Calculated properties

Compound, Symmetry, Functional, Mean nearest-neighbour (NN) distance of bismuth for a coordination number of 5 [Å], Mean nearest-neighbour (NN) distance of antimony for a coordination number of 5 [Å]
BiSb₃As₄Se₄, "Cm, #8", r²SCAN+D3(BJ), 2.879, 2.857
BiSbO3, P21, PBEsol, 2.347, 2.251